| Formula | Case | Functional | Remark | Relative energy with respect to the wurtzite phase [meV per formula unit] |
|---|---|---|---|---|
| zincblende Zn₀.₆₇Mg₀.₃₃O with 16.7% Ca cation substitution | fully relaxed, single Zn₂₄Mg₁₆Ca₈O₄₈ SQS | r²SCAN+rVV10 | not checked against measurements | 43.2 |